Calculated properties

ZnAu2Al in Cm, No. 8 was studied in r²SCAN, where its mean distance from the Zn site to its 13 nearest neighbours equals 2.904 Å.